formula, symmetry, case, functional, lattice heat conductivity [W/m·K], isotopically pure κph [W/m·K], κL at 100 nm grain size [W/m·K], thermal diffusivity due to phonons [mm²/s], isochoric heat capacity per unit volume [MJ/(m³ K)], heat-capacity-weighted phonon–phonon linewidth in per cent of frequency
monoclinic Y2ZnMnO6, P2_1/c, 600 K, r²SCAN+U, 2.8, 2.8, 2.4, 0.79, 3.52, 4.9